baddeleyite-type HfO2, complex formed by a substitutional Sc impurity at the Hf site and a substitutional Ta impurity at the Hf site, charge +1, spin 1/2, about C1 symmetry, nucleus: Sc with 7 O at 2.05 to 2.31 Å, part of the defect, 2.19 Å from the atom with the most spin by DD-PBE0 on HSE06 geometries -> net spin within the atom's Voronoi cell -0.010 electrons
β-SiC, substitutional Au impurity at the Si site, 3C polytype, charge 0, spin 3/2, about Td symmetry, nucleus: Si with 4 C at 1.88 to 1.89 Å, 5.34 Å from the atom with the most spin, mean of 12 alike by DD-PBE0 on HSE06 geometries -> net spin within the atom's Voronoi cell 0.000 electrons
c-Si, complex formed by a substitutional In atom and a substitutional S atom, charge 0, spin 1/2, about C3v symmetry, nucleus: Si with 4 Si at 2.36 to 2.37 Å, 5.87 Å from the atom with the most spin, mean of 6 alike by DFT-HSE06 (remark: probably depends on the cell's size) -> net spin within the atom's Voronoi cell 0.009 electrons, spin-up minus spin-down s occupation in the atom's PAW sphere 0.002 electrons, local p-channel spin population (PAW-sphere projection) 0.002 electrons
rutile SnO2 in P42/mnm, Al on Sn's site next to Zn on Sn's site, charge -2, spin 1/2, about Cs symmetry, nucleus: Sn with 6 O at 2.06 to 2.10 Å, 3.56 Å from the atom with the most spin by DD-PBE0 on HSE06 geometries -> net spin within the atom's Voronoi cell 0.000 electrons
monoclinic ZrO2 in P21/c, complex formed by a substitutional Ti impurity at the Zr site and a native O interstitial, charge +1, spin 1/2, about C1 symmetry, nucleus: Ti with 7 O at 1.87 to 2.35 Å, part of the defect, 2.98 Å from the atom with the most spin by r²SCAN on HSE06 geometries -> net spin within the atom's Voronoi cell -0.007 electrons